DFT results

Calculations on NaSbS2 (C2/m) with GGA-PBEsol yield a median energy of the optical transitions of 3.597 eV. With r2SCAN-L, we obtain for monoclinic ScYO4 (Cm) a median energy of the optical transitions of 8.224 eV. With GGA-PBEsol, we obtain for triclinic Rh3IrP8 (P1) a median energy of the optical transitions of 3.416 eV and an energy of mixing from RhP2 and IrP2 in the P21/c structure of -0.462 meV/atom. Calculations on Al2InGa3PAs5 (R3) with r2SCANh yield a median energy of the optical transitions of 4.895 eV. With GGA-PBEsol, we obtain for orthorhombic MgSn2O3 (Pmn21) a median energy of the optical transitions of 3.412 eV. Calculations on tetragonal VTaO5 (P4/n) with HSE06 yield a median energy of the optical transitions of 7.665 eV. Calculations on orthorhombic AlGa2YN4 (Pmm2) with r²SCAN yield a median energy of the optical transitions of 6.876 eV. Calculations on tetragonal ZnSe (zinc selenide) (P42/mnm) with HSE06+BSE yield a median energy of the optical transitions of 4.963 eV.